DFT (PBEsol) gives the (110) surface of Ca3Pd2As4 in C2/m (8.1 Å film) a work function of 3.7 eV.
N12 gives the (100) surface of Ti8Si in I4/mmm (17.2 Å film) a work function of 3.3 eV.
DFT (r2SCAN) predicts that the (010) surface of Co2PtNi3 in Amm2 (3.9 Å film) has a work function of 4.5 eV.
DFT (PBEsol) gives the PtRh4Ti5(110) surface in No. 123 (film thickness 8.2 Å) a work function of 4.4 eV.
HSEsol gives the ScGeTe(100) surface in No. 129 (film thickness 17.2 Å) a work function of 4.7 eV.
DFT (r2SCAN) predicts that the (11-20) surface of YNiCuZn in R3m (6.2 Å film) has a work function of 4.0 eV.
DFT (r2SCAN) gives the (010) surface of BaAg2AlSe4 in I222 (10.7 Å film) a work function of 5.8 eV.
DFT (PBEsol) gives the ScYGe2(010) surface in No. 26 (film thickness 11.1 Å) a work function of 3.5 eV.
hybrid DFT (HSE06) gives the (100) surface of Cu8In in I4/mmm (15.5 Å film) a work function of 4.2 eV.
HISS predicts that the nickel carbide(11-20) surface in No. 182 (film thickness 9.0 Å) has a work function of 4.7 eV.
SG4 gives the (100) surface of Ti3MoGa2 in Cmmm (6.4 Å film) a work function of 4.4 eV.
DFT (PBEsol) predicts that the Sc5Si3(101) surface in No. 140 (film thickness 4.8 Å) has a work function of 3.4 eV.
DFT (PBEsol) predicts that the WNb2HfN4(11-20) surface in No. 187 (film thickness 7.4 Å) has a work function of 4.1 eV.
DFT-LDA gives the MoScO2(10-10) surface in No. 166 (film thickness 4.4 Å) a work function of 4.3 eV.
DFT (r2SCAN) gives the Nb8Ta(100) surface in No. 139 (film thickness 9.8 Å) a work function of 3.6 eV.
DFT (r2SCAN) predicts that a (010) film of Hf3Pt2PdZnIn2 (about 13 Å thick ({10-10} on the underlying hexagonal axes)) has a work function of 4.3 eV.
vdW-DF2 predicts that the (100) surface of RuIn3 in P42/mnm (7.0 Å film) has a work function of 3.9 eV.
r²SCAN+SOC gives the (010) surface of Pd3Ag2Sn in Cmmm (18.4 Å film) a work function of 4.4 eV.
DFT (r2SCAN) gives the (11-20) surface of FeCo3 in R-3m (4.9 Å film) a work function of 4.3 eV.
r²SCAN+SOC gives the (100) surface of Ca2Pd2Au3 in C2/m (13.4 Å film) a work function of 3.3 eV.
optB88-vdW gives the Sn2Au2Sr3(001) surface in No. 12 (film thickness 7.6 Å) a work function of 3.2 eV.
HISS gives the AgNbHf2(110) surface in No. 123 (film thickness 4.8 Å) a work function of 4.2 eV.
DFT (r2SCAN) predicts that a slab model of the (11-20) surface of ScLaSe2 (roughly 12 angstroms thick, using the ordered phase's crystallographic axes, outermost lanthanum atoms replaced by lutetium) has a work function of 3.0 eV.
r²SCAN+SOC gives the (110) surface of Sc3Ru2Al in P4/mmm (9.1 Å film) a work function of 4.0 eV.